Computed values

According to r2SCAN+rVV10, wurtzite Ga0.75Sc0.25N with Lu on 16.7% of the cation sites (stress-free, one quasi-random Ga28Sc12Lu8N48 cell) (remark: not checked against measurements) has an open-circuit longitudinal sound velocity along the c axis of 6.06 km s⁻¹.
According to HSE06 ΔSCF on r2SCAN geometries, As on Si's site next to Sb on Si's site in diamond cubic Si (Fd-3m) (charge 0, atom: Sb with 3 Si at 2.56 to 2.57 Å and 1 As at 3.26 Å, part of the defect) (remark: such values missed their lab check, which had only other elements; one k-point can split like atoms by about 0.3 eV) has a Sb 3d BE shift referenced to the antimony-on-silicon defect with charge +1 of -1.16 eV.
At the ωB97M-V//ωB97X-D3(BJ) level, gaseous Zr(NEtMe) (name: (ethylmethylamido)zirconium) (remark: a ground state's spin is unsure) shows a change in electronic energy from doublet to quartet of 0.31 eV.
According to HSE, interstitial Hf in monoclinic HfO2 (P21/c) (net spin 1 μB at charge +3 and 0 μB at charge +2) has a (3+/2+) CTL above the VBM of 3.94 eV and a (3+/2+) CTL below the CBM of 1.77 eV.
According to RPBE on r2SCAN geometries, Ir migration by the vacancy mechanism in Ir (Fm-3m) (self-diffusion) (remark: not checked against measurements) has a migration energy for three-dimensional diffusion of 2.44 eV.
At the HSE06 on r2SCAN+rVV10 geometries level, Mg-Ta co-doped wurtzite AlN with 16.7% Mg and 8.33% Ta on the cation sites (stress-free, one quasi-random Al36Mg8Ta4N48 cell, lowest unconstrained path found for polarization reversal in 48 formula units) (remark: not checked against measurements) shows an activation barrier for ferroelectric switching of 78.3 meV per formula unit.
According to LDA, polar orthorhombic (Pca21) Hf0.5Zr0.5O2 with Ti on 6.25% of the cation sites (clamped to the polar phase's (111) plane at +1% biaxial strain, in its own lowest orientation, one quasi-random Hf15Zr15Ti2O64 cell) (remark: not checked against measurements) has an energy relative to the polar orthorhombic Pca2_1 film of 0.0 meV per formula unit.
At the optB88-vdW on rev-vdW-DF2 geometries level, an ordered monolayer of the sulfonic acid C4H10O3S (R-SO3H → RSO3* + ½ H2, R = butyl) on bare W(110) substrate (4.72 molecules per nm², 1 per cell) (remark: not checked against measurements; noisy by about 0.05 eV) shows a work function of the surface without the monolayer of 5.07 eV.
According to r²SCAN, the Si-terminated fluorite CoSi2(111) / 4 atomic planes of hcp Ru(0001) / Si-terminated fluorite CoSi2(111) junction (listed from the bottom up, matched at 7:13:7 surface cells, strained by up to 1.3%, each crystal's close-packed rows turned from the last one's by 5° then 5°, the two leads aligned) (remark: an idealized interface) has an interlayer spacing (between the Ru and the upper CoSi2) of 1.89 Å, a min. interfacial d(Ru-Si) (Ru layer to top CoSi2) of 2.28 angstrom and a min. interfacial d(Ru-Co) (Ru layer to top CoSi2) of 2.68 angstrom.
At the LDA level, lanthanum- and yttrium-doped Pca2_1 HfO2 with the two dopants on 6.25% and 6.25% of the cation sites respectively and 3.12% of the O sites vacant for charge compensation (stress-free, one quasi-random Hf28La2Y2O62 cell, single domain, axis 1 the long one and 3 along the polarization as counted from fluorite) (remark: not checked against measurements) shows a piezoelectric strain coefficient d33 of -2.2 pm/V, a piezoelectric strain coefficient d31 of 5.1 pm/V, a piezoelectric strain coefficient d32 of -4.2 pm/V, a piezoelectric strain coefficient d15 of 3.1 pm/V, a piezoelectric strain coefficient d24 of 17.9 pm/V and a d33,f piezo coefficient of a clamped thin film (c-axis direction) of -2.02 pm/V.
According to optB88-vdW//rev-vdW-DF2, the SiH adsorbate on (021)-oriented C49 TiSi2 terminated by its Si plane (lattice constants a < c < b) (remark: the same calculation in rev-vdW-DF2 missed its lab check) has a formation energy ΔEf with respect to gaseous SiH4 and H2 of -0.49 eV.
According to r2SCAN + SOC + Boltzmann transport with a constant mean free path, Rh7B3 (No. 186) (r2SCAN structure) (remark: not checked against measurements) has a transverse orbital magnetoresistance Δρ/ρ at Bλ = 100 T nm (averaged over three axes) of 4.3 %, a transverse orbital magnetoresistance Δρ/ρ at Bλ = 1000 T nm (averaged over three axes) of 65 %, a relative resistivity change from orbital motion in a longitudinal magnetic field, averaged over three axes at Bℓ = 100 T nm of 1.1 % and a relative resistivity change from orbital motion in a longitudinal magnetic field, averaged over three axes at Bℓ = 1000 T nm of 13 %.
At the HSE06 on r2SCAN+rVV10 geometries level, Zn-Zr co-doped wurtzite GaN with 25% Zn and 25% Zr on the cation sites (stress-free, one quasi-random Ga24Zn12Zr12N48 cell, lowest unconstrained path found for polarization reversal in 48 formula units) shows a theoretical energy gap (at the transition state) of 2.51 eV.
According to harmonic transition-state theory on RPBE//rev-vdW-DF2, the reaction Mo(PhEt)2* → Mo(cyclo[C(CHCH3)CHCHCHCHCH])(PhEt)* + H* on Mo(110) precovered with 1.1 PhEt per nm² (1.75 nm² cell, PhEt: ethylbenzene) (remark: may be too fast, as any rise to the separated fragments isn't counted; the reactant is unbound in this method, so this means little) has a log10 of the forward rate constant in s⁻¹ at 200 °C of 10.8, a log10 of the forward rate constant in s⁻¹ at 300 °C of 11.2 and a log10 of the forward rate constant in s⁻¹ at 400 °C of 11.5.
At the rev-vdW-DF2//r2SCAN+rVV10 level, the reaction YCl3(py)* + 3 H* (on O) → Y vacancy holding 3 H + YCl3(py)(g) (py = pyridine) at a top Y atom (originally bonded to 5 O) on clean Y2O3(111), bixbyite (D5_3) structure (1.94 nm² cell) (remark: not checked against measurements; a state may be metastable) shows an energy cost of releasing the etch product from the surface into the gas phase of 4.96 eV.
At the ωB97M-V//PBE0-D3(BJ) level, the gas-phase reaction Y(thd)3 → Y(thd)2 + thd (thd: 2,2,6,6-tetramethyl-3,5-heptanedionato) (remark: not checked against measurements; the functionals disagree widely; the program warned about an electronic state) shows a bond dissociation enthalpy at 298 K of 563.8 kJ/mol, a reaction Gibbs free energy at 298 K and 1 bar of 501 kJ/mol, a reaction Gibbs free energy at 500 K and 1 bar of 454 kJ/mol and a reaction Gibbs free energy at 700 K and 1 bar of 408 kJ/mol.
According to ωB97M-V//ωB97X-D3(BJ), dissociative ionization of gaseous SnH2(CF3) into SnH(CF3) + H⁺ + 2 e⁻ by electron impact (remark: not checked against measurements) has an Eth (thermochemical, 0 K) of 15.35 eV.
At the r2SCAN-D4/SMD//B3LYP-D4 level, aq. HO2⁻ oxidation of Si(OH)3-SiH3 (Si-Si bond, Si cluster model) (no further explicit waters, etchant at 1 mol/L, multistep oxidation) (remark: this method missed its lab check; with so few waters the separated reactants lie too high, so the etchant seems too reactive) shows a Gibbs free energy of the reactant complex relative to the separated reactants at 25 °C of -42.3 kJ/mol, a G_rel of the Si–O bond-forming, H-transfer transition state TS1 (25 °C, zero at separated reactants) of -7.6 kJ/mol, a Gibbs free energy change for forming the intermediate adduct from the separated reactants at 25 °C of -40.9 kJ/mol, a relative Gibbs energy of TS2 at 25 °C (forming Si-O, breaking Si-Si and O-O, transferring H, separated reactants = 0) of -49.4 kJ/mol and a relative Gibbs energy of the post-reaction complex (25 °C, separated reactants as zero) of -570.2 kJ/mol.
At the HSE06-D3//r2SCAN+rVV10 level, ZnEt2 adsorbed on bare α-Al2O3(0001) (coverage 0.73 per nm², intact) (remark: not checked against measurements; at best metastable, as a reacted form is lower in r2SCAN+rVV10) shows an E_ads (negative for stable adsorption) of -2.33 eV.
At the LAK ΔSCF on r2SCAN geometries level, a Ga atom (with a share of the trapped electrons; neighbours O at 1.85, 1.86 and 1.93 Å; nearest metal Zn at 2.55 Å; 3.03 Å from the defect) at interstitial H (charge -1; as a hydroxyl; nearest metals Zn at 2.5 Å, Zn at 2.5 Å, Ga at 2.7 Å, In at 2.9 Å and Ga at 3.0 Å) in amorphous form of InGaZnO4 (remark: not checked against measurements; a learned potential made the glass; it may ionize in a larger cell; metals trap two of the electrons, and in HSE06 such forms are almost never as stable as charge +1; without the cell's charged background, about 0.2 eV higher per unit of positive charge) shows a ΔEB(Ga 2p) with respect to the pristine-film Ga average of -1.13 eV.
At the r2SCAN+rVV10 level, La-doped wurtzite Al0.67Sc0.33N with La on 8.33% of cation sites ((0001) film at 0% biaxial strain, one quasi-random Al28Sc16La4N48 cell) (remark: this method missed its lab check) shows an in-plane optical dielectric constant (perpendicular to c) of 5.46 and an extraordinary component of the high-frequency dielectric tensor, E ∥ c of 5.58.
According to r2SCAN+rVV10, B-doped wurtzite AlN with B on 4.17% of cation sites ((0001) film at -1% biaxial strain, one quasi-random Al46B2N48 cell) has a mean Bader charge on Al atoms of 2.50 e, a mean Bader charge on B atoms of 2.20 e and a mean Bader charge on N atoms of -2.49 e.
At the r2SCAN+rVV10 level, the Ir(110)/wz-Al0.67Sc0.33N(0001)/Ir(110) heterostructure under short-circuit conditions (8 cation planes thick, ordered alloy with zigzag chains of the rarer cation, fcc Ir strained to fit the film, abrupt single-domain model, at the interface that the polarization points toward) (remark: not checked against measurements) shows an interface distance d from the film's terminal cations to the electrode's first atomic layer of 1.98 angstrom, an out-of-plane buckling of the electrode's atomic layer adjacent to the film of 0.22 angstrom, a Bader charge per unit area of the electrode half nearer the interface of -5.14 e/nm², an avg. Bader charge, outermost film N of -2.12 e and a height of the film's outermost N atom relative to its last cation plane of -0.31 angstrom.
According to r²SCAN, Te-substituted GaN (P63mc, N-site dopant fraction 1.39%, dopant density 6.1×10²⁰ cm⁻³) (periodic array of neutral dopants, at the undoped r2SCAN lattice, no spin-orbit coupling) (remark: not checked against measurements) has a dopant-induced energy shift of the lowest-lying state split from the valence-band edge of -0.161 eV, a lowest-sublevel spectral weight of the split valence band edge Ev of 12 %, a ΔE on doping of the 2nd-lowest split VBM level of 0.059 eV and a spectral weight of the second-lowest sublevel of the split valence band edge of 82 %.